Computed values

Ba3Pd2Ga3 (space group Cmcm, no. 63) by r2SCAN meta-GGA → hyperbolic bandwidth 0.00 eV, average interband ε₂ between 800 and 2500 nm 34
Ba4ZnIn (space group P4/mmm, no. 123) by r²SCAN+rVV10 → hyperbolic bandwidth 0.00 eV, average interband ε₂ between 800 and 2500 nm 26
La7Co2In2 (space group Cmmm) by r2SCAN meta-GGA → hyperbolic bandwidth 0.00 eV, average interband ε₂ between 800 and 2500 nm 32
Sn4Bi2Sb (space group R-3m, no. 166) by r²SCAN+rVV10 → hyperbolic bandwidth 0.00 eV, average interband ε₂ between 800 and 2500 nm 120
Sr2PdPt3Ge4 (space group P-4m2, no. 115) by r2SCAN meta-GGA → hyperbolic bandwidth 0.00 eV, average interband ε₂ between 800 and 2500 nm 39
BaPdZn (space group P6_3/mmc, no. 194) by r2SCAN meta-GGA → hyperbolic bandwidth 0.00 eV, average interband ε₂ between 800 and 2500 nm 23
La3Rh4Ga4 (space group C2/m, no. 12) by r2SCAN meta-GGA → hyperbolic bandwidth 0.00 eV, average interband ε₂ between 800 and 2500 nm 41
Ca3Y5 (space group P4/mmm, no. 123) by r2SCAN meta-GGA → hyperbolic bandwidth 0.00 eV, average interband ε₂ between 800 and 2500 nm 37
Ca3PtGa3 (space group C2/m, no. 12) by r2SCAN meta-GGA → hyperbolic bandwidth 0.00 eV, average interband ε₂ between 800 and 2500 nm 27
BaSrMg2Sn2 (space group P-3m1, no. 164) by r2SCAN meta-GGA → hyperbolic bandwidth 0.00 eV, average interband ε₂ between 800 and 2500 nm 8.8
YPt3P (space group P4mm) by r2SCAN meta-GGA → hyperbolic bandwidth 0.00 eV, average interband ε₂ between 800 and 2500 nm 39
Y2Pt3InAl4 (space group P-4m2, no. 115) by r2SCAN meta-GGA → hyperbolic bandwidth 0.00 eV, average interband ε₂ between 800 and 2500 nm 33
Ca2RhPd3Ge4 (space group P-4m2) by r2SCAN meta-GGA → hyperbolic bandwidth 0.00 eV, average interband ε₂ between 800 and 2500 nm 39
SrCu4Zn4 (space group I4/m, no. 87) by r2SCAN meta-GGA → hyperbolic bandwidth 0.00 eV, average interband ε₂ between 800 and 2500 nm 41
ZrNb2Al (space group Cmcm, no. 63) by r2SCAN meta-GGA → hyperbolic bandwidth 0.00 eV, average interband ε₂ between 800 and 2500 nm 47
Pd2GaTe3 (space group P-3m1, no. 164) by r²SCAN+rVV10 → hyperbolic bandwidth 0.00 eV, average interband ε₂ between 800 and 2500 nm 57
CoPd2Pt (space group P4/mmm, no. 123) by r2SCAN meta-GGA → hyperbolic bandwidth 0.00 eV, average interband ε₂ between 800 and 2500 nm 51
Sr2Pd3PtAs4 (space group P-4m2, no. 115) by r2SCAN meta-GGA → hyperbolic bandwidth 0.00 eV, average interband ε₂ between 800 and 2500 nm 37
Y2Sn5 (space group Pmmn, no. 59) by r2SCAN meta-GGA → hyperbolic bandwidth 0.00 eV, average interband ε₂ between 800 and 2500 nm 49
Zr4PtAl (space group I422, no. 97) by r2SCAN meta-GGA → hyperbolic bandwidth 0.00 eV, average interband ε₂ between 800 and 2500 nm 63
Rh2B (space group Fdd2, no. 43) by r2SCAN meta-GGA → hyperbolic bandwidth 0.00 eV, average interband ε₂ between 800 and 2500 nm 54
TaPd5Cu2 (space group I4/mmm) by r2SCAN meta-GGA → hyperbolic bandwidth 0.00 eV, average interband ε₂ between 800 and 2500 nm 35
Ba3Rh2Ga4 (space group C2/m, no. 12) by r2SCAN meta-GGA → hyperbolic bandwidth 0.00 eV, average interband ε₂ between 800 and 2500 nm 33
ScPt4 (space group Imma) by r2SCAN meta-GGA → hyperbolic bandwidth 0.00 eV, average interband ε₂ between 800 and 2500 nm 50